Calculations on Mn5HgSe2Te4 (#156) with DFT (LDA) yield a largest spin moment on one atom of 4.787 μB.
Calculations on EuRu4P12 (europium ruthenium phosphide) (#204) with PBE+U yield a largest spin moment on one atom of 6.599 μB.
With rSCAN, we obtain for ScBiMn2O6 (scandium bismuth manganese oxide) (#146) a largest spin moment on one atom of 4.015 μB.
Calculations on CrNiSb (chromium nickel antimonide) (#189) (+1% biaxial strain in the (0001) plane, other dimensions held) with DFT-PBEsol yield a largest spin moment on one atom of 3.121 μB, an energy relative to the unstrained cell of 2.248 meV/atom and a mean in-plane stress, positive in tension of 2.502 GPa.
Calculations on the Ni-Ga-Al compound NiGa4Al (#140) with DFT-PBE yield a largest spin moment on one atom of 0.000 μB.
With DFT-PBE, we obtain for CuZrWO6 (P42nm) (+2% biaxial strain in the (110) plane) a largest spin moment on one atom of 0.771 μB.
Calculations on Sr2LaRuO6 (strontium lanthanum ruthenium oxide) (#148) (-3% biaxial strain in the (11-20) plane) with PBE0@PBE yield a largest spin moment on one atom of 2.004 μB.
With HSE03, we obtain for Pb2RuTaO6 (lead ruthenium tantalum oxide) (#25) a largest spin moment on one atom of 0.765 μB.
Calculations on CuPb2TeO6 (#87) with DFT-HSE06 yield a largest spin moment on one atom of 0.763 μB.
Calculations on Co2Te3O8 (C2/c) with DFT-r2SCAN yield a largest spin moment on one atom of 2.680 μB.
Calculations on Pt7Rh3 (P3m1) with DFT-PBE (remark: doubtful) yield a largest spin moment on one atom of 0.041 μB.
With DFT-r2SCAN, we obtain for Ti2NiP2O10 (#14) a largest spin moment on one atom of 1.700 μB.
Calculations on orthorhombic perovskite MnCaO3 with DFT-r2SCAN (remark: not the ground state) yield a largest spin moment on one atom of 2.784 μB. Measurements on it find an ordered moment of 2.75 μB (orthorhombic perovskite, for Mn).
Calculations on Mn2CdSiO6 (#164) with DFT-PBEsol (remark: not the ground state; doubtful) yield a largest spin moment on one atom of 3.550 μB.
With LAK, we obtain for La2FeAlO6 (lanthanum iron aluminum oxide) (#225) a largest spin moment on one atom of 4.139 μB.
With DFT-PBE, we obtain for Mn6ZnSi4 (manganese zinc silicide) (#166) a largest spin moment on one atom of 1.760 μB.
Calculations on Cs2RuCl6 (cesium ruthenium chloride) (#225) (+0.75% uniaxial strain along [001]) with DFT-PBE yield a largest spin moment on one atom of 1.344 μB.
With PBE+U, we obtain for Sr4MoMn3O12 (strontium molybdenum manganese oxide) (#123) a largest spin moment on one atom of 3.890 μB.
Calculations on Rb3Cr2O2F7 (C2/c) with DFT-r2SCAN yield a largest spin moment on one atom of 2.080 μB.
Calculations on LiCoSi2O6 (Cc) with PBE+U yield a largest spin moment on one atom of 3.070 μB.
With HSEsol, we obtain for VNbO4 (vanadium niobium oxide) (#119) (spins alternating (101) planes) a largest spin moment on one atom of 1.481 μB.
With DFT-PBE, we obtain for BiMn2VO7 (bismuth manganese vanadium oxide) (#8) (+2% biaxial strain in the (001) plane, other dimensions held) a largest spin moment on one atom of 3.635 μB, an energy relative to the unstrained cell of 7.860 meV/atom and a mean in-plane stress, positive in tension of 5.178 GPa.
With DFT-PBEsol, we obtain for a two-dimensional crystal of CuF2 (copper fluoride) (+2.4% biaxial strain in its plane) a largest spin moment on one atom of 0.000 μB.
Calculations on TlDySeTe (#160) with optB86b-vdW+U yield a largest spin moment on one atom of 4.524 μB.